DFT results

optB88-vdW on rev-vdW-DF2 geometries run on unmodified rhodium (111), ordered monolayer of the carboxylic acid C12H22O2 (R-COOH → RCOO* + ½ H2, R = undec-10-enyl) (remark: this kind of calculation missed its lab check) finished: optimal packing density among 4.02, 4.6 and 5.36 (lowest energy per molecule) = 4.60 molecules/nm²
rev-vdW-DF2 run on bare Ru(0001), ordered monolayer of the sulfonic acid C6H6O3S (R-SO3H → RSO3* + ½ H2, R = phenyl) (remark: this kind of calculation missed its lab check) finished: optimal packing density among 3.17, 3.97 and 4.54 (lowest energy per molecule) = 4.54 molecules/nm²
BEEF-vdW on rev-vdW-DF2 geometries run on bare RuO2(110), ordered monolayer of the amine C18H39N (R-NH2 → RNH2*, R = octadecyl) (remark: this kind of calculation missed its lab check; r2SCAN+rVV10's magnetism here may be an artefact; at one density or more, without spin, though the layer may be magnetic) finished: optimal packing density among 2.55, 3.4 and 5.1 (lowest energy per molecule) = 2.55 molecules/nm²
optB88-vdW on rev-vdW-DF2 geometries run on clean rutile GeO₂(110), ordered monolayer of C6H6O (R-OH → RO* + H*, R = phenyl, H* on a surface anion) (remark: this kind of calculation missed its lab check; sensitive to the slab's thickness; at one density or more, protons moved, so the layer isn't quite the equation's product) finished: optimal packing density among 2.8, 3.74 and 4.2 (lowest energy per molecule) = 2.80 molecules/nm²
BEEF-vdW on rev-vdW-DF2 geometries run on pristine (101̄0) face of GaN, ordered monolayer of the carboxylic acid C13H26O2 (R-COOH → RCOO* + H*, R = dodecyl, H* on a surface anion) (remark: this kind of calculation missed its lab check) finished: optimal packing density among 2.43, 3.04 and 4.06 (lowest energy per molecule) = 3.04 molecules/nm²
r2SCAN+rVV10 on rev-vdW-DF2 geometries run on unmodified platinum (111), ordered monolayer of the phosphonic acid C6H6F9O3P (R-PO(OH)2 → RPO3H* + ½ H2, R = 1H,1H,2H,2H-perfluorohexyl) (remark: this kind of calculation missed its lab check) finished: optimal packing density among 2.5, 3 and 3.75 (lowest energy per molecule) = 3.00 molecules/nm²
r2SCAN+rVV10 on rev-vdW-DF2 geometries run on clean anatase TiO₂(101) surface, ordered monolayer of the phosphonic acid C11H23O3P (R-PO(OH)2 → RPO3H* + H*, R = undec-10-enyl, H* on a surface anion) (remark: this kind of calculation missed its lab check; at one density or more, protons moved, so the layer isn't quite the equation's product) finished: optimal packing density among 2.58, 3.45 and 5.17 (lowest energy per molecule) = 2.58 molecules/nm²
BEEF-vdW on rev-vdW-DF2 geometries run on unmodified tantalum (110), ordered monolayer of the carboxylic acid C12H24O2 (R-COOH → RCOO* + ½ H2, R = undecyl) (remark: this kind of calculation missed its lab check; at one density or more, a carboxylate has bent over, and binds through its carbon too) finished: optimal packing density among 3.72, 4.35 and 5.21 (lowest energy per molecule) = 3.72 molecules/nm²
rev-vdW-DF2 run on bare NiAl(110), ordered monolayer of the phosphonic acid C11H23O3P (R-PO(OH)2 → RPO3H* + ½ H2, R = undec-10-enyl) (remark: this kind of calculation missed its lab check) finished: surface density that minimises the energy per molecule, of the two values 3.46 and 4.33 = 4.33 molecules/nm²
r2SCAN+rVV10 on rev-vdW-DF2 geometries run on pristine (110) face of RuAl, ordered monolayer of the sulfonic acid C18H38O3S (R-SO3H → RSO3* + ½ H2, R = octadecyl) (remark: this kind of calculation missed its lab check; r2SCAN+rVV10's magnetism here may be an artefact) finished: surface density that minimises the energy per molecule, of the two values 3.19 and 3.99 = 3.99 molecules/nm²
r2SCAN+rVV10 on rev-vdW-DF2 geometries run on bare Nb(110), ordered monolayer of the carboxylic acid C19H38O2 (R-COOH → RCOO* + ½ H2, R = octadecyl) (remark: this kind of calculation missed its lab check; at one density or more, a carboxylate has bent over, and binds through its carbon too) finished: optimal packing density among 3.72, 4.34 and 5.21 (lowest energy per molecule) = 3.72 molecules/nm²
rev-vdW-DF2 run on clean rutile SnO₂(110), ordered monolayer of the thiol C11H24OS (R-SH → RS* + H*, R = 11-hydroxyundecyl, H* on a surface anion) (remark: this kind of calculation missed its lab check; sensitive to the slab's thickness) finished: optimal packing density among 2.33, 3.11 and 4.66 (lowest energy per molecule) = 2.33 molecules/nm²
r2SCAN+rVV10 on rev-vdW-DF2 geometries run on bare CoSi2(111), ending in a Si-Co-Si trilayer, ordered monolayer of the thiol C8H18S (R-SH → RS* + ½ H2, R = octyl) (remark: this kind of calculation missed its lab check) finished: optimal packing density among 3.28, 4.1 and 5.47 (lowest energy per molecule) = 3.28 molecules/nm²
rev-vdW-DF2 run on hydroxylated monoclinic HfO2(-111), with 2.3 terminal OH and 2.3 bridging OH per nm², ordered monolayer of the silanetriol C4H12O3Si (O-H* + R-Si(OH)3 → O-Si(OH)2R* + H2O, R = butyl) (remark: this kind of calculation missed its lab check; the silanes aren't cross-linked; at one density or more, protons moved, so the layer isn't quite the equation's product; at one density or more, includes a rearrangement of the surface) finished: surface density that minimises the energy per molecule, of the two values 2.29 and 4.58 = 2.29 molecules/nm²
rev-vdW-DF2 run on pristine (101̄0) face of AlN, ordered monolayer of the alcohol C8H18O (R-OH → RO* + H*, R = octyl, H* on a surface anion) (remark: this kind of calculation missed its lab check) finished: optimal packing density among 2.59, 3.24 and 4.32 (lowest energy per molecule) = 3.24 molecules/nm²
BEEF-vdW on rev-vdW-DF2 geometries run on bare Cu(100), ordered monolayer of the thiol C6H5F9S (R-SH → RS* + ½ H2, R = 1H,1H,2H,2H-perfluorohexyl) (remark: this kind of calculation missed its lab check; without the metal adatoms that real thiolates bind) finished: optimal packing density among 2.25, 2.63 and 3.16 (lowest energy per molecule) = 2.63 molecules/nm²
rev-vdW-DF2 run on unmodified WO₃(001) in the monoclinic phase, ordered monolayer of the carboxylic acid C12H25NO2 (R-COOH → RCOO* + H*, R = 11-aminoundecyl, H* on a surface anion) (remark: this kind of calculation missed its lab check; at one density or more, protons moved, so the layer isn't quite the equation's product) finished: surface density that minimises the energy per molecule, of the two values 1.84 and 3.69 = 3.69 molecules/nm²
optB88-vdW on rev-vdW-DF2 geometries run on bare Mo(110), ordered monolayer of the carboxylic acid C12H22O2 (R-COOH → RCOO* + ½ H2, R = undec-10-enyl) (remark: this kind of calculation missed its lab check; at one density or more, a carboxylate has bent over, and binds through its carbon too) finished: optimal packing density among 3.58, 4.09 and 4.77 (lowest energy per molecule) = 3.58 molecules/nm²
optB88-vdW on rev-vdW-DF2 geometries run on bare tetragonal SrTiO3(001), SrO-ended, ordered monolayer of the sulfonic acid C6H6O3S (R-SO3H → RSO3* + H*, R = phenyl, H* on a surface anion) (remark: this kind of calculation missed its lab check; at one density or more, includes a rearrangement of the surface) finished: optimal packing density among 2.2, 3.3 and 4.95 (lowest energy per molecule) = 2.20 molecules/nm²